{"formula": "AlMoYC", "sg": "No. 15", "xc": "r²SCAN", "mass density [g/cm^3]": 5.75, "signed distance to the hull of all other phases (positive above) [meV per atom]": 10, "cohesive energy (E_coh) [eV atom⁻¹]": 5.70, "DOS at E_F [per eV per atom]": 0.33}
{"formula": "HfSi3", "sg": "No. 63", "xc": "r²SCAN", "mass density [g/cm^3]": 6.29, "signed distance to the hull of all other phases (positive above) [meV per atom]": 205, "cohesive energy (E_coh) [eV atom⁻¹]": 5.32, "DOS at E_F [per eV per atom]": 0.27}
{"formula": "CuGa2PN4", "sg": "I-42m", "xc": "r²SCAN", "mass density [g/cm^3]": 5.78, "signed distance to the hull of all other phases (positive above) [meV per atom]": -21, "cohesive energy (E_coh) [eV atom⁻¹]": 4.50}
{"formula": "Ga3SbAs2", "sg": "Cc", "xc": "r²SCAN+rVV10", "mass density [g/cm^3]": 5.47, "signed distance to the hull of all other phases (positive above) [meV per atom]": 22, "cohesive energy (E_coh) [eV atom⁻¹]": 3.34}
{"formula": "RuCaO5", "sg": "No. 14", "xc": "r²SCAN", "mass density [g/cm^3]": 3.78, "signed distance to the hull of all other phases (positive above) [meV per atom]": 175, "cohesive energy (E_coh) [eV atom⁻¹]": 4.62}
{"formula": "CoHf2O5", "sg": "Cc", "xc": "r²SCAN+U", "mass density [g/cm^3]": 8.38, "signed distance to the hull of all other phases (positive above) [meV per atom]": 77}
{"formula": "MoVC", "sg": "No. 14", "xc": "r²SCAN", "mass density [g/cm^3]": 7.60, "signed distance to the hull of all other phases (positive above) [meV per atom]": 48, "cohesive energy (E_coh) [eV atom⁻¹]": 6.35, "DOS at E_F [per eV per atom]": 0.49}
{"formula": "Bi2RuO5", "sg": "P1", "xc": "r²SCAN+rVV10", "mass density [g/cm^3]": 8.95, "signed distance to the hull of all other phases (positive above) [meV per atom]": 45, "cohesive energy (E_coh) [eV atom⁻¹]": 4.51}